Simulation summary

compound, symmetry, case, functional, result
intermetallic PdAl2, Fm-3m, under 4 GPa, r²SCAN+D3(BJ)-ATM, average DOS within approximately ±0.2 eV of the Fermi level 0.358 states/eV per atom; mean Fermi velocity ⟨v_F⟩ 11.21 10⁵ m/s
ReMoS2Te2, Cm, [001]–[010] shear strain: +2.4%, r2SCAN meta-GGA, average DOS within approximately ±0.4 eV of the Fermi level 0.235 states/eV per atom
Hg8S3O2SeTe2, Pmm2, -, DFT (PBEsol), spectral reflectance at 589 nm 29.12 %; refractive index at a wavelength of 589 nm 2.813; refractive index at a wavelength of 193 nm 1.594; Im(ñ) at 193 nm 1.680
Bi6S2Te7, C2/m, "biaxial ε_∥ = -4.5%, (100) plane", GW (G0W0 from r²SCAN), calculated smallest direct gap 1.002 eV